Calculated properties

Calculations on Sn in place of one Si atom 2.8 Å below the Si/Ti-terminated C54-TiSi2(131) surface (axes a < b < c) with rev-vdW-DF2 (remark: this method missed its lab check on pure metals) yield a substitution energy (Sn taken from solid α-Sn, Si returned to solid Si) of 1.36 eV and a segregation energy (from the like site 4.6 Å deep, negative if this site is favored) of 0.07 eV.

Calculations on one Ga solute atom at a substitutional site 1.7 Å under the FM Ni(100) surface with r²SCAN+rVV10 on rescaled rev-vdW-DF2 geometries (remark: the same calculation in rev-vdW-DF2 missed its lab check on pure metals) yield a substitution energy (Ga taken from gaseous GaH3 minus 3/2 H2, Ni returned to ferromagnetic solid Ni) of -2.44 eV and a segregation energy (from the like site 5.2 Å deep, negative if this site is favored) of 0.11 eV.

Calculations on Ge in place of one Si atom 5.0 Å below the Si/Ti-terminated TiSi(210) surface (axes b < c < a) with RPBE on rescaled rev-vdW-DF2 geometries (remark: the same calculation in rev-vdW-DF2 missed its lab check on pure metals) yield a substitution energy (Ge taken from solid Ge, Si returned to solid Si) of 0.46 eV.

With RPBE on r²SCAN geometries, we obtain for Sb on Ta's site in amorphous TaB2 (mean over sites) (remark: not checked against measurements; a learned potential made the glass) a substitution energy (against bulk Sb and bulk Ta) of 5.08 eV.

Calculations on a single Rh_Si substitution 0.6 Å below the Si-terminated (10-11) surface of hexagonal MoSi$_{2}$ with BEEF-vdW on rescaled rev-vdW-DF2 geometries (remark: the same calculation in rev-vdW-DF2 missed its lab check on pure metals) yield a substitution energy (Rh taken from solid Rh, Si returned to solid Si) of 0.50 eV and a segregation energy (from the like site 4.5 Å deep, negative if this site is favored) of -0.97 eV.

Calculations on substitutional Sn on the W site in amorphous W$_{36}$Si$_{14}$N$_{50}$ (site-averaged) with r2SCAN meta-GGA (remark: not checked against measurements; a learned potential made the glass; the glass settled further at some sites) yield a substitution energy (against bulk Sn and bulk W) of 1.57 eV.

Calculations on B in place of one Al atom in the top plane of the Al-terminated NiAl(100) surface with BEEF-vdW on rescaled rev-vdW-DF2 geometries (remark: the same calculation in rev-vdW-DF2 missed its lab check on pure metals; the clean slab may be magnetic) yield a substitution energy (B taken from gaseous BH3 minus 3/2 H2, Al returned to solid Al) of 0.20 eV.

With r2SCAN meta-GGA, we obtain for substitutional Pt on the Ta site in amorphous Ta$_{50}$C$_{25}$N$_{25}$ (site-averaged) (remark: not checked against measurements; a learned potential made the glass) a substitution energy (against bulk Pt and bulk Ta) of 1.57 eV.

Calculations on the ScSi(010) slab with one Sb atom substituted at the Si site 0.4 Å below its Sc-terminated surface (axes c < a < b, Sb relaxes off the site) with rev-vdW-DF2 (remark: this method missed its lab check on pure metals; run without spin, though it may be magnetic) yield a substitution energy (Sb taken from gaseous SbH3 minus 3/2 H2, Si returned to solid Si) of -1.50 eV.

With rev-vdW-DF2, we obtain for one H-for-Si substitution 1.9 Å deep in TaSi$_{2}$(10-12) with Si termination (H relaxed to one side of the vacancy, including the energy of vacancy formation) (remark: this method missed its lab check on pure metals; metastable, as a structure with a displaced host atom lies over 1 eV lower) a substitution energy (H taken from gaseous ½ H2, Si returned to solid Si) of 2.51 eV and a segregation energy (from the like site 4.2 Å deep, negative if this site is favored) of 0.14 eV.

With r2SCAN meta-GGA, we obtain for substitutional Re on the W site in amorphous W$_{2}$C (site-averaged) (remark: not checked against measurements; a learned potential made the glass) a substitution energy (against bulk Re and bulk W) of 0.24 eV.

With PBEsol on r²SCAN geometries, we obtain for substitutional V on the Nb site in amorphous NbN (site-averaged) (remark: not checked against measurements; a learned potential made the glass) a substitution energy (against bulk V and bulk Nb) of 0.37 eV.

Calculations on Ag substituting for one Mo atom at a depth of 3.0 Å in Mo(100) with RPBE on rescaled rev-vdW-DF2 geometries (remark: the same calculation in rev-vdW-DF2 missed its lab check on pure metals) yield a substitution energy (Ag taken from solid Ag, Mo returned to solid Mo) of 1.98 eV and a segregation energy (from the like site 4.6 Å deep, negative if this site is favored) of -0.13 eV.

With rev-vdW-DF2, we obtain for the Ag_Ti defect 3.8 Å beneath the Si/Ti-terminated (0001) surface of Ti$_{5}$Si$_{3}$ (remark: this method missed its lab check on pure metals) a substitution energy (Ag taken from solid Ag, Ti returned to solid Ti) of 2.12 eV.

With BEEF-vdW on rescaled rev-vdW-DF2 geometries, we obtain for Nb substituting for one Cu atom at a depth of 5.4 Å in Cu(100) (remark: the same calculation in rev-vdW-DF2 missed its lab check on pure metals) a substitution energy (Nb taken from solid Nb, Cu returned to solid Cu) of 1.14 eV.

With RPBE on r²SCAN geometries, we obtain for substitutional Ga on the W site in amorphous WSi$_{2}$ (site-averaged) (remark: not checked against measurements; a learned potential made the glass) a substitution energy (against bulk Ga and bulk W) of 1.45 eV.